GaN, (As_N–F_N) defect complex, net spin 1 μB at charge +1 and 0 μB at charge 0 | HISS (remark: one charge is never the lowest (negative U); this method missed its lab check) | (0/+) CTL above the VBM 2.37 eV | donor ionization energy (0/+) 1.69 eV
c-BAs, H_i, net spin 1 μB at charge 0 and 0 μB at charge -1, in a metastable form at charge -1 | DFT-HSE06 | acceptor ionization energy (−/0) 1.51 eV | (−/0) CTL below the CBM 0.31 eV